DFT results

When an O atom (of a hydroxyl; neighbours Zn at 1.97 Å (which has 4 O), Zn at 2.17 Å (4 O), In at 2.20 Å (5 O); H at 0.970 Å; 0.97 Å from the defect) at interstitial H (charge +1; as a hydroxyl; nearest metals Zn at 2.4 Å, In at 2.6 Å, Zn at 2.6 Å, Zn at 2.8 Å and In at 2.9 Å) in amorphous InGaZnO4 of low density (5.24 g/cm³) (1 eV broadening, energy scale calibrated to ZnO's measured peak) is calculated with r2SCAN with half a core hole (remark: not checked against measurements; a learned potential made the glass), the peak cross-section of the O K-edge absorption (1st of 3 peaks) is 1.65 Mb, the peak cross-section of the O K-edge absorption (2nd of 3 peaks) is 0.69 Mb and the peak cross-section of the O K-edge absorption (3rd of 3 peaks) is 0.63 Mb.